Computed values

According to HSE06, the (La_Hf–La_Hf) defect complex in o-HfO2 in Pca2_1 (remark: the host may rearrange around La_Hf–La_Hf(+2); shallow levels aren't counted) has a highest stable charge of 2 e.